Computed values

r²SCAN run on MgSc₂SiO₆ [R3] finished: formation energy = -3.34 eV atom⁻¹
r²SCAN run on cesium dititanate [C2/m] finished: volume = 18.0 A^3/atom
r²SCAN run on pyrite-type silicon diphosphide [Pa-3] finished: shear modulus = 89 GPa, Young's modulus (Y) = 214 GPa
HSE run on AgCl [P3m1] finished: theoretical minimum direct energy gap = 0.92 eV; vs expt.: AgCl (phase not stated): smallest direct gap = 5.46 eV (4.2 K, exciton peak plus binding energy, optical absorption)
r²SCAN run on dimanganese phosphide [Cmcm] finished: formation energy = -0.33 eV atom⁻¹
r²SCAN run on gadolinium ruthenium silicide GdRu₂Si₂ [I4/mmm] finished: formation energy = -0.94 eV atom⁻¹
r2SCAN+U run on Co₃O(PO₄)₂(OH) [P1] finished: formation energy = -1.71 eV atom⁻¹
r²SCAN run on K2GeF6 [P63mc] finished: r2SCAN high-frequency relative permittivity = 1.97
r²SCAN run on lanthanum osmium oxide La₃Os₂O₁₀ [C2/m] (remark: the magnetic order is undecided) finished: maximum atomic magnetic moment μ_max = 0.65 μB, net magnetization = 0.06 T
HSE run on RaCd2As2 [I4/mmm] finished: theoretical minimum direct energy gap = 0.60 eV
r2SCAN+U+rVV10 run on Fe₂Si₂O₅(OH)₄ [P1] finished: net magnetization = 0.00 μB/atom
HSE run on rubidium hexafluorosilicate [P6₃mc] finished: theoretical band gap = 9.64 eV
r2SCANh run on cobalt chromium oxide CoCr₅O₉ [P-1] finished: volume = 9.4 A^3/atom
GGA-PBEsol run on manganese oxyhydroxide [Cm] finished: formation energy = -1.43 eV atom⁻¹; vs expt.: MnO(OH) (monoclinic, P21/c): formation enthalpy = -577 kJ/mol (298 K)
r²SCAN run on NaCu5S3 [P6322] finished: net magnetization = 0.00 μB/atom
r2SCAN+U run on magnesium iron fluoride MgFeF₆ [P-1], element: Li finished: mean binding energy of lithium atoms occupying interstitial voids = 6.39 eV atom⁻¹, average Li insertion potential vs. Li metal = 6.39 V, ΔV/V0 on Li insertion = 5.0 %, E_hull of the Li-filled phase (that phase excluded from the hull) = 30 meV atom⁻¹, V_avg for Li intercalation = 6.39 V
r²SCAN run on Sc2Hf2CuP4 [P-6m2] finished: volume = 17.3 A^3/atom
GGA-PBE run on bismuth iridium sulfide BiIrS [P2₁3] finished: theoretical minimum direct energy gap = 1.03 eV
r²SCAN run on Lu₂B₄O₈(C₂O₄) [P-1] finished: volume = 11.4 A^3/atom
r²SCAN run on La₃Mn₂Si₂H₅ [I4/mmm] finished: density ρ = 5.35 g cm⁻³, cohesive energy = 3.96 eV atom⁻¹, Fermi-level density of states = 0.018 per eV per atom
GGA-PBE run on cadmium manganese oxide Cd₂Mn₃O₈ [C2/m] finished: maximum atomic magnetic moment μ_max = 2.43 μB, net magnetization = 0.00 T, ferromagnetic stabilization energy relative to the lowest competing magnetic order = -12 meV per magnetic atom
r2SCAN+rVV10 run on MgCr2MoO6 [R3] (remark: the magnetic order is undecided) finished: maximum atomic magnetic moment μ_max = 2.32 μB, net magnetization = 0.00 T
GGA-PBE run on Cs-K compound CsK [Fm-3m] finished: density ρ = 1.37 g cm⁻³, decomposition energy (negative if stable) = 108 meV atom⁻¹, cohesive energy = 0.69 eV atom⁻¹, Fermi-level density of states = 1.02 per eV per atom
r2SCAN+rVV10 run on Ba2PdZn3As4 [P-4m2] finished: density ρ = 6.51 g cm⁻³, decomposition energy (negative if stable) = 70 meV atom⁻¹, cohesive energy = 3.40 eV atom⁻¹, Fermi-level density of states = 0.36 per eV per atom